{"compound": "β-Ga2O3–β-AlGaO3 heterointerface, coherently strained to (−201)-oriented β-Ga2O3", "method": "a dielectric-dependent hybrid + SOC", "remark": "this method failed a lab check: barrier for holes", "valence band discontinuity ΔE_v (positive if higher in β-Ga2O3) [eV]": 0.154}
{"compound": "KNb0.25Ta0.75O3–SrZrO3 heterointerface, coherently strained to (001)-oriented PrScO3", "method": "a dielectric-dependent hybrid + SOC", "valence band discontinuity ΔE_v (positive if higher in KNb0.25Ta0.75O3) [eV]": 0.457, "calculated E_g(KNb0.25Ta0.75O3) [eV]": 3.356, "calculated E_g(SrZrO3) [eV]": 5.876}